## U-Ru-Al compound URuAl (space group No. 189)
DFT (r2SCAN) results
absorption of a small sphere in water (400 to 700 nm): 11 μm²/μm³
absorption of a small sphere in water (700 to 1350 nm): 4.4 μm²/μm³

## Zr$_{2}$SnGeTe$_{2}$ (space group No. 115)
DFT (r2SCAN) results
energy of formation: -0.83 eV per atom

## Hg$_{2}$CdTe$_{2}$Se (space group No. 36)
GW (G0W0@HSE06) results
calculated band gap: 0.57 eV

## ScNi$_{2}$Sb$_{2}$ (scandium nickel antimonide) (space group No. 129)
DFT (r2SCAN) results
density: 7.20 g/cm³